DFT results

Formula, System, Functional, Remark, Adsorption energy (negative if bound) [eV]
NiCp(NO) adsorbed on Si-terminated NiSi2(111) precovered with 7.8 Cl per nm², slab cell with a surface area of 1.15 nm², r2SCAN+rVV10//rev-vdW-DF2, the same calculation in rev-vdW-DF2 missed its lab check on clean surfaces; an adsorbed state may be short-lived, -0.37